First-principles data

C12H8Cl2N4Ni in Fdd2 / r²SCAN+rVV10 / electron effective mass along the c axis 1.4 m0 / electron effective mass along [100] 22 m0 / electron m* (∥ b) 30 m0
Br₄Cl₂Cs₂W in C2/m, monoclinic / r²SCAN+U+rVV10 / electron effective mass along the c axis 2.3 m0 / electron effective mass along [100] 6.6 m0 / electron m* (∥ b) 19 m0
B₃Cl₆H₆N₃ in Pnma, orthorhombic / r²SCAN+rVV10 / electron m* (∥ b) 0.75 m0 / electron effective mass along [100] 0.99 m0 / electron effective mass along the c axis 1.3 m0
RbKCoCl4 in P21/m / r²SCAN+U+rVV10 / electron effective mass at 13° from the c axis 25 m0
C₂₀H₁₆N₆O₈S₂ in P1̄, triclinic / r²SCAN+rVV10 / electron effective mass along a direction 9° from [111] 18 m0 / electron effective mass along a direction 24° from [11̄0] 36 m0
La₂MgNbO₆ in R3̄, rhombohedral / r²SCAN / electron eff. mass (ab plane) 11 m0 / electron effective mass along the c axis 36 m0
Cd2P2O7 in P-1 / r²SCAN / electron mass 19° off the ab-plane normal 0.47 m0 / me* perpendicular to that axis 0.43 m0
K₂O₄SrTi in Pmn2₁, orthorhombic / r²SCAN / electron effective mass along the c axis 0.60 m0 / electron effective mass along [100] 0.65 m0 / electron m* (∥ b) 0.72 m0
IrSe2 in Pnma / r²SCAN / electron effective mass along the c axis 0.77 m0 / electron effective mass along [100] 0.90 m0 / electron m* (∥ b) 1.3 m0
Pb2MgCl6 in P42/mnm / r²SCAN+rVV10 / electron eff. mass (ab plane) 1.4 m0 / electron effective mass along the c axis 0.74 m0
zinc diselenite in C2/c, monoclinic / r²SCAN / electron m* (∥ b) 0.89 m0 / electron effective mass along [101̄] 1.6 m0 / electron effective mass along a direction 19° from [101] 6.0 m0
BiCrPoO6 in P-31c / r²SCAN / electron eff. mass (ab plane) 1.6 m0 / electron effective mass along the c axis 1.8 m0